DFT results

InAl₂B₂As₅ (space group P1, No. 1), 50% unlike-species pairs, P1 ordering / r2SCAN / relative energy taking the Cm atomic ordering with 37% unlike-species pairs as zero: 10.99 meV per atom